scalar-relativistic PBE0 gives an isolated pair of neutral Fe and Te atoms (lowest electronic state found, relative to the separate atoms) (remark: not checked against measurements) a pair potential V(r) at r = 2.2 Å of -2.264 eV.

rev-vdW-DF2 predicts that an adlayer of atomic Co on Co/Si-terminated CoSi(100) (1.17 nm² cell) (remark: not checked against measurements) has an average formation energy per adsorbate at a coverage of 0.9 nm⁻², relative to bulk Co of 1.12 eV, an average formation energy per adsorbate at a coverage of 20.5 nm⁻², relative to bulk Co of 0.32 eV and an average formation energy per adsorbate at a coverage of 23.0 nm⁻², relative to bulk Co of 0.41 eV.

r2SCAN+rVV10 gives a 6-atom Ir cluster on Cu(100) (lowest form found, unreacted with the surface) (remark: this method missed its lab check; a larger cell may hold a lower, longer shape; rests on an intact structure that is metastable against reacting with the surface) an energy required to break up into separate 3- and 3-atom clusters on the surface of 2.36 eV.

RPBE on rescaled r2SCAN geometries gives a free-standing 1.35 nm thick (110) film of W (space group Im-3m) (6 atomic layers, 300 K, current along [1-1-1]) (remark: not checked against measurements) a width-normalized ballistic conductance of 18.9 G₀/nm, a conductance per unit cross-section in the ballistic limit of 1.08 ×10¹⁵ S/m², a ballistic G/A as a fraction of the bulk value of 1.25 and a fraction of bulk conductivity at the same constant scattering time of 1.02.

harmonic transition-state theory on RPBE//rev-vdW-DF2 predicts that the reaction BCl* → B* + Cl* on Mo(111) (remark: the saddle has no imaginary mode on a rigid slab; the saddle is mainly another motion than the bond's breaking) has a log₁₀ of the forward rate constant k<sub>f</sub> (s⁻¹) at 200 °C of 12.0, a log₁₀ of the forward rate constant k<sub>f</sub> (s⁻¹) at 300 °C of 12.0, a log₁₀ of the forward rate constant k<sub>f</sub> (s⁻¹) at 400 °C of 12.1 and a log₁₀(k_−1/s⁻¹), reverse step, per site with θ = 1 for each reacting adsorbate, T = 300 °C of 4.5.

HSE06 on r2SCAN geometries predicts that the nearest metal to an H on metal at an O vacancy holding one H (charge +1) in amorphous In-Ga-Zn oxide (In:Ga:Zn = 3:2:1) (remark: such values missed their lab check, which had only other elements; a learned potential made the glass; some sites include a lasting rearrangement of the glass) has a mean absolute nuclear quadrupole coupling constant C_Q of indium-115 across 5 sites where that atom is indium of 216 MHz, a lowest absolute value of C_Q(¹¹⁵In) across 5 sites occupied by indium of 83 MHz, a magnitude of the ¹¹⁵In NQCC C_Q, highest of 5 In-occupied sites of 352 MHz and a spread (1 s.d.) in the absolute value of the nuclear quadrupole coupling constant C_Q of ¹¹⁵In among 5 sites where the atom is indium of 109 MHz.

PBEsol (partly with r2SCAN force constants) + T-matrix and Boltzmann transport predicts that phosphorus incorporated on the gallium sublattice (PGa) in GaAs (gallium(III) arsenide) (charge state +2, free-carrier scattering neglected) (remark: the same calculation in r2SCAN missed its lab check on dopants that give free carriers; the defect's scattering is probably a little low) has a defect concentration for a 10% reduction in lattice thermal conductivity at 300 K of 3.3e+19 cm^-3 and a defect concentration for a 50% reduction in lattice thermal conductivity at 300 K of 7.4e+20 cm^-3.

HSE06-D3(BJ)//r2SCAN+rVV10 predicts that the reaction MoCl5 → MoCl4* + Cl* at a full inhibitor layer of 1,2,4-triazole (bound by triazole + OH* → C2H2N3* + H2O; 2.7 per nm²) on amorphous Al2O3 with 7.2 OH per nm² (1.11 nm² cell) (remark: not checked against measurements; from a constrained structure, not a true saddle; one patch of a glass that a learned potential made; the slab has a lower form; the top may be a constrained point on the way into the layer) has an E<sub>TS</sub> − E(separated reactants) of -0.87 eV, a barrier height measured from the adsorbed state of 0.89 eV and an E<sub>TS</sub>(inhibited) − E<sub>TS</sub>(uninhibited), each at its best site of 1.10 eV.

optB88-vdW//rev-vdW-DF2 gives Cl loss from SiCl<sub>2</sub>N(C(CH<sub>3</sub>)(NCH<sub>3</sub>))(CH<sub>3</sub>)* to give SiClN(C(CH<sub>3</sub>)(NCH<sub>3</sub>))(CH<sub>3</sub>)* + Cl* on the Ni-terminated (100) facet of δ-Ni<sub>2</sub>Si (axis order b < a < c) (remark: the same calculation in rev-vdW-DF2 missed its lab check) an activation energy from the adsorbed reactant of 0.39 eV.

r2SCAN with HSE06 band edges predicts that a substitutional nickel impurity (NiSi) in Si (silicon) (remark: unreliable, as a larger cell changes the relaxation energy greatly; this method missed its lab check on levels) has an avg. phonon energy (h⁺ capture at q = -1) of 36 meV.

DFT-r2SCAN gives an interstitial fluorine atom (F<sub>i</sub>) in NiAl (nickel monoaluminide) (space group Pm-3m) (lowest-energy site, F coordinated by 2 Al and 2 Ni) a nearest F–Al separation of 1.77 Å, a nearest F–Ni separation of 2.11 Å and a shortest distance from F to any Al site of the undistorted host lattice of 1.49 Å.

HSE06 ΔSCF on r2SCAN+rVV10 geometries gives a Ta atom (bonded to 5 N, and to O of the surface) of intact adsorbed Ta(NMe2)5 on hydroxylated monoclinic HfO2(-111), with 2.3 terminal OH and 2.3 bridging OH per nm² (coverage 0.76 per nm²) (remark: not checked against measurements; at best metastable, as a reacted form is lower; less sure for a transition metal in a compound) a core-level Ta 4f7/2 binding-energy shift (relative to Ta bonded to 5 N in gaseous Ta(NMe2)5) of -0.20 eV.